Calculated properties

With r2SCAN with HSE06 band edges, we obtain for platinum replacing dysprosium in cubic Dy2O3 in Ia-3 (Wyckoff position 24d, coordinated by 6 O at an average distance of 2.28 Å) (remark: spin-orbit coupling matters here, and is left out; less sure for a partly filled d or f shell; a charge may not be stable; the host's gap may be too narrow) a (+1/0) level relative to the valence band maximum of 2.59 eV, a (+1/0) level's depth below the conduction band minimum of 2.86 eV, a (0/-1) level relative to the valence band maximum of 2.61 eV and a (0/-1) level's depth below the conduction band minimum of 2.84 eV.

Calculations on the fluorine–oxygen-vacancy complex in the vicinity of the Si(001)–Si4O5N2 interface (within non-crystalline Si4O5N2, 1.5 Å from interface no. 1) with HSE06 (remark: one site in one model; a metastable level; the passivant doesn't stay bonded at the defect; its rebonding leaves an atom further out short of a bond; this method missed its lab check) yield an Et − Ev (+1/0), Si of 1.13 eV and an Et − Ev (0/-1), Si of 0.43 eV.

Calculations on Ga–O bond cleavage in GaCl2(H2O)-OGa(OH)2(H2O) (a cluster model of Ga2O3) by OH⁻ in aqueous solution (microsolvated by 3 additional H2O, c(etchant) = 1 mol/L, bond hydrolysis) with ωB97M-V/SMD//B3LYP-D4 (remark: this method missed its lab check; includes the metal's uptake of water; the metal may hold too few waters; forms with a further bridge, which can be much lower, were left out) yield an electronic energy of the entrance-channel complex relative to the separated-reactant asymptote of -154.8 kJ mol⁻¹, an electronic energy of the Ga–O bond-breaking TS with respect to the isolated reactants of -128.3 kJ mol⁻¹ and an electronic energy of the post-reaction complex with respect to the separated reactants of -144.0 kJ mol⁻¹.

With HISS, we obtain for fluorine substituting for oxygen in amorphous indium gallium zinc oxide (In:Ga:Zn = 3:1:1) (at the oxygen site bound to zinc at 2.00 and 2.06 Å and to indium at 2.12 and 2.21 Å prior to defect formation) (remark: a learned potential made the glass; not checked against measurements; one site in one model) a Fermi level, counted upwards from the conduction band minimum, at which the ion takes two electrons and parts into a neutral O vacancy and a distant ion (charge +1) of 0.68 eV.

Calculations on the band of the rock of SH2 bonded to Zn (mixed with the wag of SH2 bonded to Zn; the higher in wavenumber of 2 such; one mode per cell) at the reacting site before the step S-H* + HfCl4 → S-HfCl3* + HCl on (110) face of zinc-blende ZnS covered with one H2S per outermost zinc atom, with one in three molecules dissociated into SH and H (lateral cell size 1.2 nm²) with PBEsol (remark: not checked against measurements; rough, from few k-points) yield an infrared intensity per cell, sum of the two in-plane polarizations of 1.3 km/mol.

With rev-vdW-DF2//r2SCAN+rVV10, we obtain for the reaction Mg* + TaF5(g) → [1 Ta in Mg's place, with 3 F adsorbed]* + MgF2(g) at a top Mg atom (originally bonded to 5 O) on clean MgO(100) (lateral cell area of 1.41 nm²) (remark: not checked against measurements) a ΔE_rxn of the conversion of 0.18 eV.

Calculations on the splitting of Al(CH2CHCH2)(C2H5)2* into Al(C2H5)2* and CH2CHCH2* on the NiAl(100) surface with aluminum as the outermost layer with harmonic transition-state theory on r2SCAN+rVV10//rev-vdW-DF2 (remark: the same calculation in rev-vdW-DF2 missed its lab check on barriers) yield a base-10 logarithm of the forward reaction rate constant in s⁻¹ at 200 °C of 13.0, a base-10 logarithm of the forward reaction rate constant in s⁻¹ at 300 °C of 13.1, a base-10 logarithm of the forward reaction rate constant in s⁻¹ at 400 °C of 13.1, a log10 of the reverse rate coefficient in s⁻¹ per surface site at 300 °C, for unit coverages of the reacting species of 6.4 and a log10 of the reactive uptake coefficient per gas-surface collision at T = 300 °C of 0.0.

With r²SCAN, we obtain for substitutional Pd (PdC) in cubic diamond (carbon) (μ_tot(q = +2) = 0 μB, μ_tot(q = +1) = 1 μB) (remark: such values missed their lab check) an E(q = +2, Req of q = +1) − E(q = +2, Req of q = +2) of 0.24 eV, a Huang–Rhys S of the final charge state +2 after a vertical transition at the geometry of charge state +1 of 6.5, an accepting-mode phonon energy ħΩ for charge state +2, along the +2/+1 configuration coordinate of 37 meV, an E(q = +1, Req of q = +2) − E(q = +1, Req of q = +1) of 0.22 eV, a Huang–Rhys S of the final charge state +1 after a vertical transition at the geometry of charge state +2 of 5.9 and an accepting-mode phonon energy ħΩ for charge state +1, along the +2/+1 configuration coordinate of 37 meV.

With PBEsol, we obtain for Sr-Zr co-doped wurtzite AlN with 4.17% Sr and 4.17% Zr on the cation sites (zero external stress, single Al44Sr2Zr2N48 SQS cell, concerted ferroelectric switching via layered hexagonal geometry) (remark: the same calculation in r2SCAN+rVV10 missed its lab check; real films switch at far lower fields) a homogeneous-switching coercive field from the path's steepest slope, forward of 25.2 MV/cm and an intrinsic Ec from the steepest slope of the path (backward) of 24.9 MV/cm.

Calculations on the loss of one H atom from adsorbed N2H4 to the Mo(110) surface, leaving NH2NH* and H*, at a (CH3)3CN precoverage of 2.9 per nm² (simulation cell of 1.75 nm² in the surface plane) with rev-vdW-DF2 (remark: this method missed its lab check on clean surfaces' barriers) yield an energy barrier for the surface reaction from the adsorbed initial state of 0.51 eV and an ETS − E(separately adsorbed products) of 2.03 eV.

With rev-vdW-DF2, we obtain for the reaction CH2C(CH2)NH2* → CH2C(CH2)NH* + H* on Ni/Si-terminated NiSi(010) (axes b < a < c) (remark: not checked against measurements) a reaction energy for separately adsorbed reactants and products of -0.31 eV.

Calculations on niobium cluster (n = 6) on a bare GaN(10-10) substrate (unreacted with the surface) with rev-vdW-DF2 (remark: the same calculation in r2SCAN+rVV10 missed its lab check; a larger cell may hold a lower, longer shape; rests on an intact structure that is metastable against reacting with the surface; the flat form isn't level) yield an E_upright/heaped − E_flat of 0.61 eV.

Calculations on a surface Cu atom (bonded to O, and to Cl of the adsorbate; 0.6 Å below the adsorbate-free surface's top heavy atom) beside reacted SiHCl3 (split into Cl2HSi (on Cu and O) and Cl (on Cu)) on clean Cu2O(111) (adsorbed at an areal density of 0.81/nm²) with PBEsol ΔSCF on r2SCAN+rVV10 geometries (remark: its lab check passed, but had no case like this; another termination may be more stable; the surface is metastable, as it has a lower form; includes a rearrangement of the slab; its calibration, in a metal, may not carry over; other products may be lower; less sure for a transition metal in a compound) yield a Cu 2p3/2 binding energy (referenced to the vacuum level of the adsorbate-free surface, calibrated to one measured line) of 937.74 eV.

With PBEsol ΔSCF on r2SCAN+rVV10 geometries, we obtain for an F atom (in F4W; bonded to W; one of 4 alike) of the adsorbed product of the step O-H* + O-WF5* → (O)2WF4* + HF (earlier: WF6 binds at O-H and loses F as HF) on hydroxylated α-Al2O3(0001), with 15.3 bridging OH per nm² (coverage 0.73 per nm²) (remark: not checked against measurements; the product may have lower forms) a F 1s core-level shift (CLS) from the line of F bound to W in gas-phase WF6 of -4.52 eV.

Calculations on a surface N atom (bonded to 2 Si, and to Si of the adsorbate; 0.3 Å below the adsorbate-free surface's top heavy atom) beside reacted SiH3(NMe2) (split into C2H8NSi (on N and Si) and H (on Si)) on clean (0001) surface of β-Si3N4 (adsorbed at an areal density of 0.67/nm²) with r2SCAN+rVV10 (remark: the surface is metastable, as it has a lower form; other products may be lower) yield a d_min(N–Si) of 1.74 Å, a largest bond length d(N–Si) of 1.75 Å and a bond length between surface N and adsorbate Si of 1.70 Å.

Calculations on the gas-phase protolysis Nb(N(CH3)2)5 + H2O2 → Nb(N(CH3)2)4(OOH) + HN(CH3)2 with ωB97X-D3(BJ) yield a ΔS‡ (298 K, 1 bar, singlet path, vs. separated reactants) of -184.9 J/(mol K) and a zero-point energy of the singlet transition state relative to the separated reactants of 1.5 kJ mol⁻¹.

Calculations on interstitial indium near the interface between amorphous Al2O3 and the underlying amorphous InGa3Zn2O8 (depth of 4.9 Å in amorphous Al2O3 from interface 2, 5 O neighbor(s) in charge state +3, 2 O neighbor(s) in charge state +1) with HSE06 (remark: one site in one model; the defect moves or rebonds away from this site) yield a M_tot (spin) for charge state +3 of 0.00 μB, a shortest bond distance from the In atom, to a neighbouring O, charge state +3 of 2.039 Å and a q_IAO(In), charge state +3 of 1.38 e.

With r²SCAN, we obtain for K replacing W (KW) in tungsten silicide (WSi2) in I4/mmm, tetragonal (remark: not checked against measurements; may not be converged with the cell's size) a K impurity formation energy, referenced to bulk K and bulk W of 8.39 eV.

With r2SCAN+rVV10 on r2SCAN geometries, we obtain for an extra Ti atom in amorphous HfO2 (charge +1, Fermi level at mid-gap, mean over cells' lowest sites) (remark: not checked against measurements; a learned potential made the glass; an electronic state is unsure; the glass settled further in some cells; charge or spin leaves the guest in some cells) a solution energy with respect to elemental bulk Ti of -1.14 eV and a dissolution energy with respect to a free Ti atom of -6.01 eV.

With G0W0@ωB97X-D3(BJ)//ωB97X-D3(BJ), we obtain for gaseous PdF2 (name: palladium difluoride) (remark: not checked against measurements; a ground state's spin is unsure) a vertical ionization energy from occupied level 7 (counted from the HOMO, degenerate levels as one) of 14.0 eV, a vertical ionization energy from occupied level 8 (counted from the HOMO, degenerate levels as one) of 14.1 eV, a vertical ionization energy from occupied level 9 (counted from the HOMO, degenerate levels as one) of 14.4 eV, a vertical ionization energy from occupied level 10 (counted from the HOMO, degenerate levels as one) of 14.4 eV, a vertical ionization energy from occupied level 11 (counted from the HOMO, degenerate levels as one) of 14.7 eV and a vertical ionization energy from occupied level 12 (counted from the HOMO, degenerate levels as one) of 15.5 eV.

Calculations on the gas-phase formation of Mo(NH2)3F3 and HF from Mo(NH2)2F4 and NH3 by protonolysis with transition-state theory with Eckart tunneling on ωB97M-V//ωB97X-D3(BJ) (remark: this method missed its lab check on rates) yield a log10 of the ratio of reaction rate to collision rate at 100 °C in the high-pressure limit of -12.2, a log10 of the ratio of reaction rate to collision rate at 200 °C in the high-pressure limit of -10.7, a log10 of the ratio of reaction rate to collision rate at 300 °C in the high-pressure limit of -9.6 and a log10 of the ratio of reaction rate to collision rate at 400 °C in the high-pressure limit of -8.8.

With harmonic transition-state theory on r2SCAN+rVV10//rev-vdW-DF2, we obtain for F loss from Ta(NH)F5* to give Ta(NH)F4* and F* on the N-terminated (10-11) facet of epsilon-TaN (remark: the same calculation in rev-vdW-DF2 missed its lab check on barriers) a base-10 logarithm of the forward reaction rate constant in s⁻¹ at 200 °C of 11.5, a base-10 logarithm of the forward reaction rate constant in s⁻¹ at 300 °C of 11.8, a base-10 logarithm of the forward reaction rate constant in s⁻¹ at 400 °C of 11.9 and a log10 of the reverse rate coefficient in s⁻¹ per surface site at 300 °C, for unit coverages of the reacting species of 1.3.

Calculations on As in an interstitial position (As_i) in cubic gallium monophosphide (q = -1, without phonon-carrier scattering) with HSE06 (partly with r2SCAN force constants) + T-matrix and Boltzmann transport (remark: the same calculation in r2SCAN missed its lab check on dopants that give free carriers; the defect's scattering is probably a little low; rough, as it's largely extrapolated to long waves; from a small supercell, whose images affect the defect strongly) yield a lattice thermal conductivity κL (300 K, 1e21 defects/cm³) of 8.82 W/mK.

Calculations on cleavage of CH3C(CH2)CH3* into CH3C(CH)CH3* + H* on a D0₂₃ ZrAl3(110) slab terminated by Al with rev-vdW-DF2 (remark: not checked against measurements) yield a reaction energy for separately adsorbed reactants and products of 0.06 eV.

With HSE06, we obtain for Mg on Ti's site next to Y on Ti's site in anatase TiO2 in I41/amd (in its lowest form at each charge) (remark: an unsure charge correction; the pair may not be bound; its two charges lie on unlike sites or axes; not checked against measurements) a thermodynamic transition level ε(-1/-3) relative to the valence band maximum at a hydrostatic volumetric strain of +1.5% of 1.506 eV, a (-1/-3) charge transition level above the VBM at +2% biaxial strain in the (001) plane of 1.335 eV and an ε(-1/-3) − E_VBM for the lowest-energy orientation under [100] uniaxial stress at +1% strain of 1.464 eV.

Calculations on the aqueous cleavage of the Si-Ge bond of Si(GeH3)(SiH3)(OH)-GeH3 (a cluster model of SiGe) by F⁻ (3 further explicit waters, etchant at 1 mol/L, associative path) with r2SCAN-D4/SMD//B3LYP-D4 (remark: this method missed its lab check; ωB97M-V's barriers for Ge and SiGe are far above those from measured etch rates) yield a Gibbs energy of activation at 25 °C taken as the largest increase from the reactants or any preceding minimum of 41.8 kJ mol⁻¹ and a log₁₀(k_TST/s⁻¹) per bond (25 °C, [etchant] = 1 M) of 5.5.

With DD-RSH-CAM, we obtain for Rh on Cd's site in wurtzite CdS in P63mc an emission linewidth at 300 K for electron capture by the +1 charge state of 0.42 eV.

Calculations on an In atom (neighbours O at 2.03, 2.15, 2.19 and 2.25 Å; H at 1.78 Å; nearest metal Zn at 3.00 Å; 1.78 Å from the defect) at an O vacancy holding two H (charge 0; as two H on metals; the missing O was bonded to 1 In, 1 Ga and 2 Zn; nearest metals Ga at 1.8 Å, Zn at 2.1 Å, In at 2.4 Å, Zn at 2.6 Å and Ga at 3.3 Å) in amorphous oxide with a metal composition of In:Ga:Zn = 1:1:4 with r2SCAN ΔSCF (remark: not checked against measurements; a learned potential made the glass) yield an In 3d XPS binding energy shift vs. the mean over In atoms in the defect-free film of 0.13 eV.

With transition-state theory on r2SCAN+rVV10, we obtain for the reaction Hf-O + NH3 → Hf-NH2 + H-O of one molecule with one Hf-O bond in glassy HfAl2O5 (a single bond of length 3.89 Å selected for low TS energy, target Hf bound to 6 O, departing O bound to 1 Al plus 2 Hf at 64°, 67° and 134° from the bond) (remark: not checked against measurements; a learned potential made the glass; other bonds change too; may be several orders of magnitude too high; the search is unsure in glasses with a metal; the attacked bond doesn't fully break; a higher saddle may lie on the way; counted from a lower form of the glass; no tunnelling or back reaction) a log10(r/s⁻¹) for the per-bond rate r at 25 °C and an equilibrium gas pressure of 1 bar of 6.6.

Calculations on a single F adatom on Rh(111) with PBEsol yield a shortest interatomic distance to Rh at the top of the lowest hopping barrier of 2.18 Å, a transition-state height above the clean surface's topmost atom, for the lowest-barrier hop of 1.66 Å, a q_Bader(TS), lowest-barrier hop of -0.60 e and an abs(ms) of the adatom from Hirshfeld partitioning, saddle point of the lowest-barrier hop of 0.00 μB.

With optB88-vdW//rev-vdW-DF2, we obtain for the reaction CoCp(CO)2* → CoCp(CO)* + CO* on Co/Si-terminated CoSi(100) precovered with 5.1 I per nm² (1.56 nm² cell) (remark: the same calculation in rev-vdW-DF2 missed its lab check on clean surfaces' barriers) an energy barrier for the surface reaction from the adsorbed initial state of 0.66 eV, a transition-state energy referenced to the vapor-phase reactant of 0.05 eV and a difference in gas-referenced transition-state energy between the covered and clean surfaces (covered − clean) of 1.96 eV.

With harmonic transition-state theory on RPBE//rev-vdW-DF2, we obtain for the reaction SiH2I2* → SiH2I* + I* on Si-terminated CoSi2(111) precovered with 2.7 Me-amd per nm² (1.49 nm² cell, Me-amd: N,N'-dimethylacetamidinate) (remark: the layer rearranges into a lower form than its reference; an adsorbed state may be short-lived; the layer has a lower arrangement that the search missed; the barrier may be too low, as DFT didn't follow the whole path) a log10 of the reverse rate coefficient in s⁻¹ per surface site at 300 °C, for unit coverages of the reacting species of -1.8.